Computed values

PET-MAD-S 1.6 (machine-learned potential) predicts that V$_{2}$CSb (P6$_{3}$/mmc) ((0001)-plane biaxial strain: +4.5%) has an E(ε) − E(0) of 48.25 meV/atom and an average of the two in-plane principal stresses (tension taken as positive) of 11.99 GPa. PET-OMat-S (machine-learned potential) gives Sn$_{4}$S$_{6}$SeTe (R3m) (strained +5.4% in shear between [11$\bar{2}$0] and [0001]) an E(ε) − E(0) of 4.942 meV/atom and a τ$_{shear}$ of 1.135 GPa. MACE-MPA-0 (machine-learned potential) gives Ir$_{2}$FeCr (Pmmm) (biaxially strained by +3% in the (001) plane, cell otherwise fixed) an E(ε) − E(0) of 41.12 meV/atom and an average of the two in-plane principal stresses (tension taken as positive) of 14.79 GPa. DFT-PBEsol gives GaY$_{3}$O$_{6}$ (Cmc2$_{1}$) ((001)-plane biaxial strain: -1%) an E(ε) − E(0) of 2.576 meV/atom and an average of the two in-plane principal stresses (tension taken as positive) of -2.949 GPa. MACE-MPA-0 (machine-learned potential) gives Ta$_{3}$B$_{2}$ (P4/mbm) (+0.5% uniaxial strain parallel to [100]) an E(ε) − E(0) of 0.446 meV/atom and an applied uniaxial stress (σ > 0 for tension) of 2.246 GPa. PET-OMat-S (machine-learned potential) gives Ni$_{2}$Pd$_{2}$CoFe$_{5}$ (P4/mmm) ((001)-plane biaxial strain: +2%) an E(ε) − E(0) of 3.984 meV/atom and an average of the two in-plane principal stresses (tension taken as positive) of 2.541 GPa. DFT-PBEsol gives LaBa$_{2}$SbO$_{6}$ (R$\bar{3}$) ((0001)-plane biaxial strain: -0.5%) an E(ε) − E(0) of 0.585 meV/atom and an average of the two in-plane principal stresses (tension taken as positive) of -1.036 GPa. PET-OMAD-S (machine-learned potential) gives PtRhV$_{4}$ (F$\bar{4}$3m) (biaxially strained by +3.6% in the (001) plane, cell otherwise fixed) an E(ε) − E(0) of 45.70 meV/atom and an average of the two in-plane principal stresses (tension taken as positive) of 14.37 GPa. rev-vdW-DF2 gives Ga$_{2}$Mg$_{2}$S$_{5}$ (P$\bar{3}$m1) (biaxially strained by +2% in the (0001) plane, cell otherwise fixed) an E(ε) − E(0) of 6.777 meV/atom and an average of the two in-plane principal stresses (tension taken as positive) of 2.722 GPa. DFT-PBEsol gives beta-HgS (F$\bar{4}$3m) ((001)-plane biaxial strain: +1.5%) an E(ε) − E(0) of 1.348 meV/atom and an average of the two in-plane principal stresses (tension taken as positive) of 0.591 GPa. SevenNet-l3i5 (machine-learned potential) gives ordered Cd$_{0.5}$Hg$_{0.5}$S (R3m) ((10$\bar{1}$0)-plane biaxial strain: -0.75%) an E(ε) − E(0) of 0.639 meV/atom and an average of the two in-plane principal stresses (tension taken as positive) of -0.509 GPa. MACE-MPA-0 (machine-learned potential) gives Li$_{3}$SbS$_{3}$ (R$\bar{3}$) (biaxially strained by +2% in the (0001) plane, cell otherwise fixed) an E(ε) − E(0) of 2.937 meV/atom and an average of the two in-plane principal stresses (tension taken as positive) of 1.059 GPa.